Calculated properties

| Crystal | Symmetry | System | measured | Functional | Remark | Result |
|---|---|---|---|---|---|---|
| cubic magnesium cobalt sulfide | Fd-3m, #227 | - | - | DFT-r2SCAN | - | density 3.87 g/cm³; energy above competing phases 71 meV/atom; cohesive energy 4.06 eV/atom |
| rhombohedral Hf4In2Na3N8F | R-3m, #166 | - | - | DFT-HSE06 | - | calculated band gap 1.43 eV |
| orthorhombic Ta6Zr2Hf4O27 | Amm2, #38 | - | - | DFT-HSE06 | - | volume 14.0 Å³/atom |
| Ca2AlGeO6 | P21/c | - | - | r²SCAN+rVV10, from the Fermi surface | - | mean plasma frequency 2.03 eV |
| Ta8O | I4/mmm | (101) surface | - | DFT-r2SCAN | - | work function 4.61 eV |
| monoclinic Ni5SiO8 | C2/m, #12 | - | - | r²SCAN+U | - | net moment 0.00 μB/atom |
| rhombohedral Pb2CaTeO6 | R3, #146 | - | - | DFT-HSE06 | - | energy of formation -1.49 eV/atom |
| tetragonal Cd2BaSb2 | I41/amd, #141 | - | - | DFT-r2SCAN | - | density 5.25 g/cm³; cohesive energy 2.37 eV/atom |
| orthorhombic copper niobate | I222, #23 | - | - | DFT-r2SCAN | - | net moment 0.00 μB/atom |
| rhombohedral Ba4O3 | R-3m, #166 | - | - | r²SCAN, for the best-conducting or the mean polarisation | - | energy of the lowest plasmon for the best-conducting or the mean polarisation 1.96 eV |
| orthorhombic CdHgAs2P2 | C222, #21 | - | - | r²SCAN+rVV10 | - | energy of formation -0.05 eV/atom |
| monoclinic V4ZnO11 | C2/m, #12 | - | - | DFT-HSE06 | - | calculated least direct gap 3.44 eV |
| cubic Sn2Ag3Si3P6 | I-43m, #217 | - | - | DFT-HSE06 | - | calculated band gap 0.47 eV |
| rhombohedral AgYTe2 | R3m, #160 | temperature: 900, bands: hse06, carriers: holes, doping: 19 | - | perturbation theory (r²SCAN) | - | electronic permittivity, as AMSET was given it 8.5 |
| orthorhombic Cu2Cs2GeSe4 | Ibam, #72 | - | - | DFT-HSE06 | - | calculated band gap 2.18 eV |
| orthorhombic Hf3RbCs2Ge3SbO16 | Cmc21, #36 | - | - | r²SCANh | - | energy of formation -2.56 eV/atom |
| cubic BeIr | Pm-3m, #221 | - | - | DFT-r2SCAN | - | net moment 0.00 μB/atom |
| chalcopyrite AgGaSe2 | I-42d | - | electronic permittivity = 6.8 (chalcopyrite) | DFT-r2SCAN | - | electronic permittivity by r2SCAN 7.75 |
| cubic BiNOF6 | Pa-3, #205 | - | - | r²SCAN+rVV10 | - | bulk modulus 24 GPa |
| (1 1 0)-oriented L12 AlCu3 surface | Pm-3m, #221 | - | - | DFT-r2SCAN | - | work function 4.57 eV |
| monoclinic CuSiTe2 | C2/m, #12 | - | - | DFT-HSE06 | - | calculated band gap 0.00 eV |
| tetragonal RhCoZnO4 | P4122, #91 | - | - | DFT-r2SCAN | - | shear modulus 77 GPa; Young's modulus 206 GPa |
| Dy3PbC | Pm-3m | - | - | Meep, on r²SCAN | - | wire-grid extinction ratio at 365 nm 37.7 dB; wire-grid transmittance at 365 nm 63 % |
| tetragonal GaMg2SbN4 | I-42m, #121 | - | - | DFT-r2SCAN | - | density 4.80 g/cm³; energy above competing phases 34 meV/atom; cohesive energy 4.02 eV/atom |
| orthorhombic Al2InSb3 | Cmc21, #36 | - | - | a model fitted to full electron-phonon transport (PBEsol, on bands fitted to HSE06's, with spin-orbit coupling) | not converged | best power factor with holes, as a mean over directions, by a model fitted to full matrix elements 17 μW/(cm K²) |
| Na2AgBi | Cmcm | temperature: 600, bands: hse06, carriers: electrons, doping: 19 | - | AMSET without the carriers' screening of phonons (r²SCAN's bands fitted to HSE06's, with spin-orbit coupling) | - | Seebeck coefficient with 10¹⁹ electrons per cm³ at 600 K by AMSET -269 μV/K; peak power factor with electrons at 600 K by AMSET 27.1 μW/(cm K²); peak power factor with electrons at 600 K by AMSET along the best axis 42.9 μW/(cm K²); ratio of the best axis's peak power factor with electrons at 600 K by AMSET to the worst axis's at that doping 2.3; peak figure of merit with electrons at 600 K for an assumed lattice 0.59 |
| tetragonal Os4NbLu3 | P4/mmm, #123 | - | - | r²SCAN+rVV10 | - | energy of formation -0.30 eV/atom |
| tetragonal WCuBa2O6 | I4/mmm, #139 | temperature: 300 | - | r²SCAN+U | - | share of the heat-carrying phonons' scattering that is by four-phonon collisions at 300 K by the Boltzmann equation in r2SCAN+U 10.8 %; free path beyond which half of the heat is carried at 300 K by the Boltzmann equation in r2SCAN+U 16.5 nm |
| (1 0 0)-oriented orthorhombic Cu2Ni2MnGd surface | Cmmm, #65 | - | - | DFT-r2SCAN | - | surface energy 1.72 J/m2 |
| triclinic Ti2CrMn2O8 | P1, #1 | - | - | r²SCAN+U | the magnetic order is undecided | largest atomic moment 4.02 μB; magnetisation 0.26 T; lead of parallel spins over the best other order -38 meV per magnetic atom |
| Hf3O3N2 | Cmcm | - | - | DFT-r2SCAN | - | energy of formation -2.96 eV/atom |
| ZrTiN2 | R-3m | - | - | DFT-PBEsol | - | net moment 0.00 μB/atom |